DFT results

Crystal; Space group; Case; Theory; Result; lab value
HfZrO4; P-4m2; neutral Zr vacancy, 24-atom cell; DFT (r2SCAN); "mean outward shift of the defect site's first shell of neighbours 0.021 Å; largest shift of a host atom 0.300 Å"; -
Co; Fd-3m; (001) surface, 5.9 Å film; SevenNet-0 (machine-learned potential); surface energy 2.3 J/m2; Co (Fm-3m): mean surface energy 2.282 J/m² (high temperature, near melting point)
In₂PAs; R3m, no. 160; Va_P⁰ defect (site 2 of 2), 32-atom cell, from the pure elements; DFT-PBE; formation energy 2.2 eV; -
GeSi₃C₃Sn; P3m1, no. 156; Va_Ge⁰ defect, under -1.5% of biaxial strain in the (0001) plane (on the ordered crystal's own axes), 32-atom cell; GFN1-xTB (tight binding); density of states within about 0.4 eV of the Fermi level 0.126 states/eV per atom; -
GeSiCSn; P3m1, no. 156; As_Sn defect, 1 in 9; DFT-PBEsol; "lattice constant a 3.701 Å; lattice constant c 6.142 Å; mean distance from the doped site to its 3 nearest neighbours 2.174 Å; change in volume per atom -0.643 %"; -
HfGeO₄; Cmmm, no. 65; Si_Ge defect, 1 in 4; PET-OMat-S (machine-learned potential); substitution energy -2.3 eV; -
TaSiAs; P4/nmm, no. 129; -; rVV10; density of states within about 0.2 eV of the Fermi level 0.254 states/eV per atom; -
Nb₃W; Fm-3m, no. 225; -; DFT-PBE; "density of states within about 0.4 eV of the Fermi level 1.046 states/eV per atom; highest zone-centre vibration of the computed cell 228.2 cm⁻¹; energy of mixing from Nb and W in the Im-3m structure -27.03 meV/atom"; -
In₂Ga₄P₂SbAs₃; P1, no. 1; -; DFT (r2SCAN); electron effective mass 0.05 m_e; -
Al₃InN₄; Cm, no. 8; (010) surface plane, 8.0 Å film; DFT (r2SCAN); electron affinity 3.6 eV; -
SiGe; P1, no. 1; Va_Ge⁰ defect (site 3 of 4), 32-atom cell, Ge-rich; DFT-PBEsol; formation energy 2.9 eV; -
Au₃Li; Pm-3m, no. 221; (111) surface plane, 11.5 Å film; DFT-PBE; work function 4.3 eV; -